Computed values

According to r2SCAN molecular dynamics, one impact of a neutral 25 eV H atom on rearranged form of amorphous Si3N4 with F and NH (incident along the normal, aimed at a point 0.1 Å from the highest Si atom, on a line that passes 0.69 Å from F 0.6 Å above the top and 0.10 Å from Si 0.8 Å below the top, slab at 0 K, depths below the host's highest atom, negative above it) (remark: one trajectory, not a mean; a learned potential made the glass) has a distance from the projectile to its nearest atom (at 0.1 fs) of 2.86 Å, a distance from the projectile to its nearest atom (at 1 fs) of 2.25 Å, a distance from the projectile to its nearest atom (at 2 fs) of 1.67 Å, a distance from the projectile to its nearest atom (at 2.9 fs) of 1.13 Å, a distance from the projectile to its nearest atom (at 3.9 fs) of 0.78 Å and a distance from the projectile to its nearest atom (at 4.9 fs) of 0.99 Å.

At the r2SCAN molecular dynamics level, one impact of a neutral 25 eV Ar atom on hydroxylated monoclinic HfO2(-111), with 2.3 terminal OH and 2.3 bridging OH per nm², after 3.1 exchanges per nm² of OH for Cl (incident along the normal, on a line that passes 0.33 Å from Hf 1.4 Å below the top and 1.66 Å from O 0.9 Å below the top, slab at 0 K, depths below the host's highest atom, negative above it) (remark: one trajectory, not a mean) shows a distance from the projectile to its nearest atom (at 1.2 fs) of 3.75 Å, a distance from the projectile to its nearest atom (at 7.1 fs) of 3.40 Å, a distance from the projectile to its nearest atom (at 13 fs) of 3.10 Å, a distance from the projectile to its nearest atom (at 18.9 fs) of 2.46 Å, a distance from the projectile to its nearest atom (at 24.9 fs) of 1.86 Å and a distance from the projectile to its nearest atom (at 30.1 fs) of 1.58 Å.